Simulation summary

## tetragonal CuPt$_{2}$W (P4/mmm)
DFT (PBEsol) results
mean atomic volume: 14.2 A^3/atom

## orthorhombic As$_{2}$Ni$_{10}$Se$_{3}$Te (Amm2)
r²SCAN+D3(BJ) results
mean atomic volume: 14.7 A^3/atom